Simulation summary

The (001) facet of galena (lead sulphide) (slab thickness = 9.0 Å) was studied in DFT-PBE, where its CBM depth below vacuum equals 3.50 eV. In the lab, PbS (Fm-3m) shows an electron affinity of 4.6 eV (300 K). Within DFT-PBE, the Zn3Hg2CdSe6 (010) surface (space group Cm) (slab thickness = 6.3 Å) is found to have a CBM depth below vacuum of 4.36 eV. A nanosheet of ordered Sn0.5Ge0.5S2 (space group P2/m) (1-layer) was studied in HSE06@PBE, where its CBM depth below vacuum equals 5.33 eV. Within DFT-HSE06, a nanosheet of ordered W0.5Mo0.5Se1.5S0.5 (remark: doubtful) is found to have a CBM depth below vacuum of 3.58 eV. Within DFT-r2SCAN, a (110) surface slab of thallous iodide (roughly 15 Å in thickness, outermost Tl sites occupied by In) is found to have a CBM depth below vacuum of 3.99 eV. Within MS2, a sheet of Al3BN4 is found to have a CBM depth below vacuum of 2.24 eV. A nanosheet of alpha-molybdic oxide (space group Pnma) (1-layer) was studied in vdW-DF2, where its CBM depth below vacuum equals 7.04 eV. In the lab, MoO3 (Pnma) shows an electron affinity of 6.4 eV. the silver orthothiophosphate (100) surface (space group Pmn21) (slab thickness = 3.8 Å) was studied in DFT-PBE, where its CBM depth below vacuum equals 3.48 eV. Within DFT-PBE, the monoclinic zirconium oxide (001) surface (space group P21/c) (slab thickness = 5.2 Å) is found to have a CBM depth below vacuum of 2.92 eV. Experiment gives ZrO2 (phase not stated) an electron affinity of 2.4 eV. Within DFT (LDA), a nanosheet of alpha-vanadia (space group Pmmn) (1-layer) is found to have a CBM depth below vacuum of 7.04 eV. Experimentally, V2O5 (Pmmn) has an electron affinity of 6.46 eV. A nanosheet of rhombohedral bismuth(III) iodide (2-layer stack) was studied in vdW-DF, where its CBM depth below vacuum equals 3.94 eV. Within DFT-PBEsol, a (010) surface slab of hafnium dioxide (roughly 8 Å in thickness, outermost Hf sites occupied by W) is found to have a CBM depth below vacuum of 3.98 eV. Within rev-vdW-DF2, a nanosheet of chromic chloride (space group P3212) (2-layer stack) is found to have a CBM depth below vacuum of 5.03 eV. Within r2SCAN+D4, a nanosheet of Sb2SeTe2 (space group R3m) (1-layer) (remark: doubtful) is found to have a CBM depth below vacuum of 4.59 eV. Within PBE+D3(BJ), a sheet of HfNCl (space group Pmmn) (1 layer) is found to have a CBM depth below vacuum of 3.99 eV. Within DFT-r2SCAN, a nanosheet of boron nitride (space group P-6m2) (3-layer stack) is found to have a CBM depth below vacuum of 1.03 eV. In the lab, BN (cubic, F-43m) shows an electron affinity of -0.3 eV. Within DFT-PBE, the (10-10) facet of cadmoselite (cadmium(II) selenide) (slab thickness = 11.2 Å) is found to have a CBM depth below vacuum of 4.46 eV. In the lab, CdSe (P63mc) shows an electron affinity of 4.95 eV (approximate value). Within DFT (LDA), a nanosheet of MgI2O6 (space group P3) (1-layer) (remark: doubtful) is found to have a CBM depth below vacuum of 6.36 eV. Within r2SCAN+D4, the (11-20) surface of MgCd2Te3 (space group P3m1) (7.0 Å film) is found to have a CBM depth below vacuum of 3.53 eV. the ordered Ga0.5Al0.5As0.5Sb0.5 (11-20) surface (space group R3m) (slab thickness = 12.6 Å) was studied in PBEsol+D3(BJ), where its CBM depth below vacuum equals 4.20 eV. Within DFT-PBEsol, the cobalt sulfoantimonide (001) surface (space group P213) (slab thickness = 11.5 Å) is found to have a CBM depth below vacuum of 4.60 eV. Within HSE03, the (010) surface of Y2ScInN4 (space group C2/m) (8.4 Å film) is found to have a CBM depth below vacuum of 2.67 eV. the wurtzite zinc(II) sulfide (10-10) surface (slab thickness = 6.7 Å) was studied in DFT-PBE, where its CBM depth below vacuum equals 3.66 eV. As measured, ZnS (phase not stated) has an electron affinity of 3.9 eV (300 K). A neutral Se vacancy in a sheet of WSeTe (36-atom cell) was studied in DFT-r2SCAN, where its CBM depth below vacuum equals 3.76 eV.